rutile TiO2, W replacing Ti (WTi), charge +1, spin 1/2, about D2h symmetry, nucleus: Ti with 6 O at 1.93 to 1.99 Å, 2.98 Å from the atom with the most spin, mean of 2 alike
functional: DD-PBE0 on HSE06 geometries
remark: hardly checked against measurements for such a metal
isotropic part of the ⁴⁷Ti hyperfine tensor: -6.96 MHz
anisotropic HFCC b(⁴⁷Ti) in A∥ = A_iso + 2b: -0.63 MHz